Simulation summary

Calculations on an O atom (bonded to 2 Ga and 1 Zn; 2.70 Å from the defect) at an O vacancy holding one H (charge +1; as H on metal; the missing O was bonded to 1 In, 1 Ga and 2 Zn; nearest metals Ga at 1.9 Å, In at 2.2 Å, Zn at 2.3 Å, Zn at 2.5 Å and Zn at 3.6 Å) in non-crystalline InGaZnO$_4$ formed by cooling at 270 kelvin per picosecond with r2SCAN (remark: such values missed their lab check; a learned potential made the glass; includes a lasting rearrangement of the glass) yield a ¹⁷O NMR quadrupolar coupling parameter C_Q of 4.91 MHz and an asymmetry η$_Q$ of the quadrupole coupling tensor of 0.11.